Computed values

the Ba4SbTe2Cl (1 0 0) surface in I4/mmm, #139 (d_slab = 10.3 Å) was studied in DFT (PBEsol), where its surface energy equals 0.3 J/m2.
the Sc3Pt2In (1 0 1) surface in P4/mmm, #123 (d_slab = 12.6 Å) was studied in HSE06 hybrid DFT (remark: doubtful: it includes the strain energy of another functional's geometry), where its surface energy equals 1.5 J/m2.
Within r2SCAN meta-GGA, the Nb11W (0 0 1) surface in Immm, #71 (d_slab = 14.7 Å) is found to have a surface energy of 2.4 J/m2.
Within DFT (PBEsol), the Ta2AlC MAX phase (10-10) surface in P63/mmc, #194 (d_slab = 10.6 Å) is found to have a surface energy of 3.3 J/m2.
Within r2SCAN meta-GGA, the (10-10) surface of In2Sn7 in P-31m (4.9 Å film) (remark: doubtful: the cells may differ in a second way, such as a distortion that only some of them made, so their differences needn't come from the stated change) is found to have a surface energy of 0.3 J/m2.
the Mg3ZrAu2 (1 1 0) surface in Pmc21, #26 (d_slab = 12.1 Å) was studied in HSE06 hybrid DFT (remark: doubtful: it includes the strain energy of another functional's geometry), where its surface energy equals 1.2 J/m2.
the UBi2O6 (11-20) surface in P-3m1, #164 (d_slab = 5.8 Å) was studied in HSE06 hybrid DFT, where its surface energy equals 0.4 J/m2.
Within r2SCAN meta-GGA, the ScRuIn (1 1 0) surface in I4mm, #107 (d_slab = 9.5 Å) is found to have a surface energy of 1.6 J/m2.